1. PdAg3 (space group P6_3/mmc): r2SCAN meta-GGA volume 16.6 Å³/atom
2. Mg2NiZn3 (space group R-3m): r2SCAN meta-GGA density of states within about 0.2 eV of the Fermi level 0.301 states/eV per atom